Computed values

transition-state theory on rev-vdW-DF2//r2SCAN+rVV10 (no better than guessing on published processes) predicts that the initial uptake of tricarbonyl(trimethylenemethane)ruthenium after the inhibitor acetylacetone (enol) (100 Pa; a layer with a one-molecule gap in each cell wherever it stays) on amorphous Si3N4 with 4.3 NH2 and 4.3 NH per nm² versus amorphous SiO2 with 4.1 OH per nm² (precursor at 10 Pa) (remark: this method missed its lab check on sticking probabilities; first steps on ideal surfaces, not a film's selectivity; one patch of a glass that a learned potential made; the limits are for a further step that takes 1 s or no time; the reference surface relaxed to a lower form; the slab has a lower form; this approach missed its lab check on selectivity) has a lower bound on log₁₀(r_Si₃N₄/r_SiO₂) at 150 °C of -6.4, a lower bound on log₁₀(r_Si₃N₄/r_SiO₂) at 250 °C of -6.5, a lower bound on log₁₀(r_Si₃N₄/r_SiO₂) at 350 °C of -5.2, an upper bound on log10(r_Si₃N₄/r_SiO₂) at 150 °C of -1.2, an upper bound on log10(r_Si₃N₄/r_SiO₂) at 250 °C of 1.4 and an upper bound on log10(r_Si₃N₄/r_SiO₂) at 350 °C of 3.4.